Simulation summary

Rb2P5N (space group #69) | LDA (remark: doubtful) | effective mass of electrons: 0.76 m0